Simulation summary

With HISS, we obtain for H at an interstitial site in amorphous Ga-Zn oxide (Ga:Zn = 1:5 at. ratio) (remark: a learned potential made the glass; the activation energy is too high, to judge by measurements) a SD across samples of the long-range migration barrier (from the deepest site), charge +1 of 0.25 eV.